DFT results

La2RuC4 (Ibam) by r²SCAN → absorption of a small sphere in water (400 to 700 nm) 14 μm²/μm³, absorption of a small sphere in water (700 to 1350 nm) 5.7 μm²/μm³
ScMg2Pd2Zn2 (C2/m) by r²SCAN → absorption of a small sphere in water (400 to 700 nm) 19 μm²/μm³, absorption of a small sphere in water (700 to 1350 nm) 4.5 μm²/μm³